Calculated properties

HgScAu2Si2 in P-6m2, +1.5% biaxial strain in the (0001) plane
functional: r2SCAN
electronic density of states near the Fermi level (within about 0.2 eV): 0.301 states/eV per atom
mean in-plane normal stress in the tension-positive convention: 2.688 GPa

cubic Ca2AuAs in Fm-3m, No. 225
functional: vdW-DF
lowest zone-center optical phonon frequency (negative if imaginary): 82.13 cm^-1

orthorhombic ferric antimonate (FeSbO4) in Cmmm, No. 65
functional: HSE06
cell volume per atom: 11 Å3/atom

LaCu2Al in R-3m
functional: HSE06
stiffness matrix element C13: 51.10 GPa
stiffness matrix element C33: 75.95 GPa
stiffness matrix element C44: 22.71 GPa
Voigt-Reuss-Hill Poisson ratio ν_VRH: 0.313
longitudinal acoustic velocity (polycrystalline average): 4.262 km/s
polycrystalline transverse sound velocity: 2.223 km/s

monoclinic KAgO2 in C2/c, No. 15
functional: GW (G₀W₀@r²SCAN)
theoretical band gap: 3.5 eV

tetragonal Ti2PtNiGe2 in P-4m2, No. 115
functional: PBEsol
remark: doubtful
orientationally averaged electronic relative permittivity εr,∞: 20.89
direction-averaged n(0): 4.571

rhombohedral WTi2ZrC4 in R3m, No. 160
functional: r2SCAN
theoretical band gap: 0.0 eV

CrSi2-type tantalum digermanide, at 10 GPa
functional: r2SCAN
remark: without LO-TO splitting
highest-frequency Γ mode without LO–TO splitting: 272 cm^-1